First-principles data

Within DFT (r2SCAN), Pt$_{5}$Zn$_{4}$Ga [P4/mmm, tetragonal] is found to have a density of states within about 0.2 eV of the Fermi level of 0.216 states/eV per atom. Within hybrid DFT (HSE06), HfTiV3Mo2 [C2/m] is found to have a volume of 15.4 Å³ per atom.